| Compound | Symmetry | Theory | Result |
|---|---|---|---|
| Rh3PtZn4 | P4/mmm | r2SCAN | incompressibility 198 GPa |
| K3NpF8 | I4/mmm | r2SCAN | magnetic moment at the Np site 1.79 μB |
| ZrPt9Sn2 | P4/mmm | r2SCAN | real permittivity ε′ at 633 nm 21; ε″(633 nm) 38 |
| Mg5Al2 | Ibam | r2SCAN | stiffness coefficient c11 84.3 GPa; stiffness coefficient c12 31.5 GPa; stiffness coefficient c13 35.1 GPa; stiffness coefficient c22 77.7 GPa; stiffness coefficient c23 30.4 GPa; stiffness coefficient c33 77.2 GPa |